Formula	Space group	Functional	Result
Cu11Ga	Cmmm	r²SCAN	unscreened intraband plasma energy 8.04 eV; unscreened plasma energy (minimum over polarisation directions) 7.84 eV; lowest-energy plasmon 10.80 eV; −Re(ε)/Im(ε) at a wavelength of 633 nm 2.0; percentage of solar radiation absorbed by an opaque slab 18 %; luminous transmittance T$_{lum}$ for a 10 nm thin film 42 %
Y$_6$Sr$_7$SeF$_{30}$	R$\bar{3}$	r2SCAN shifted to the HSE06 gap	n(E ⊥ c) at 589 nm 1.63; refractive index along the c axis at 589 nm 1.64